Computed values

| Compound | System | Method | Remark | Classical barrier for electron capture at charge state +1 (configuration-coordinate diagram) [eV] | Marcus electron-capture barrier, q = +1 [eV] | Marcus-theory energy barrier to hole capture, initial charge 0 [eV] |
|---|---|---|---|---|---|---|
| 4H-SiC | vacancy–Si complex (VC–SiC), on the hexagonal site of C and the quasi-cubic site of C, net spin 1 μB at charge +1 and 0 μB at charge 0, in a metastable form at charge +1 | DD-r2SCAN | such barriers missed their lab check, and real ones can be far lower | 1.61 | 0.87 | 0.33 |